La3Pt2NiSn3, (10-10) film, about 13 Å thick (on the ordered crystal's own axes), with Y for the outermost La by DFT-HSE06 => density of states within about 0.2 eV of the Fermi level 0.393 states/eV per atom